PBEsol, Reuss's bound at 300 K predicts that GaNaCs2F6 (space group Fm-3m) has a PBEsol-calculated K_Reuss at room temperature of 34 GPa.
PBEsol, Reuss's bound at 300 K predicts that RhAl3O6 (space group R3) has a PBEsol-calculated K_Reuss at room temperature of 231.8 GPa.
PBEsol, Reuss's bound at 300 K gives HgMgCs2F6 (space group Fm-3m) a PBEsol-calculated K_Reuss at room temperature of 57.5 GPa.
PBEsol, Reuss's bound at 300 K gives GaTlCs2F6 (space group Fm-3m) a PBEsol-calculated K_Reuss at room temperature of 34.8 GPa.
PBEsol, Reuss's bound at 300 K gives Ba(OH)2·H2O (space group Pm) a PBEsol-calculated K_Reuss at room temperature of 27.7 GPa.
PBEsol, Reuss's bound at 300 K predicts that CuPS3 (space group C222_1) has a PBEsol-calculated K_Reuss at room temperature of 37.8 GPa.
PBEsol, Reuss's bound at 300 K predicts that V2Nb (space group Fd-3m) has a PBEsol-calculated K_Reuss at room temperature of 193 GPa.
PBEsol, Reuss's bound at 300 K predicts that PbPaSb (space group P4/nmm) has a PBEsol-calculated K_Reuss at room temperature of 80 GPa.
PBEsol, Reuss's bound at 300 K predicts that Zn2Ru6Li3P6 (space group I4/mmm) has a PBEsol-calculated K_Reuss at room temperature of 127.8 GPa.